First-principles data

Compound & Space group & Case & Functional & Remark & Mean electron effective mass [m_e] \\
\hline
N$_{3}$Sc$_{2}$Y & P$\bar{3}$m1 & - & mBJ & - & 0.32 \\
GeN$_{4}$SiZn$_{2}$ & P2$_{1}$ & - & DFT-PBE & - & 0.27 \\
Al$_{4}$AsP$_{2}$Sb & Cm & constrained to the Ga$_{4}$P$_{2}$AsSb lattice & DFT (LDA) & doubtful & 0.32 \\
Pb$_{2}$S$_{2}$SeZn & P3m1 & - & PBE+U & - & 0.28 \\
monoclinic lithium metaborate & - & [001] axis strained by -2.25%, remaining dimensions unchanged & revPBE+D3 & - & 2.05 \\
Mg3CdZn2Te6 & P3m1 & - & revPBE & - & 0.12 \\
Sr2SnZrO6 & Pmm2 & - & DFT-PBEsol & - & 0.32 \\
AlB3N4 & Amm2 & at 1 GPa & rVV10 & - & 0.84 \\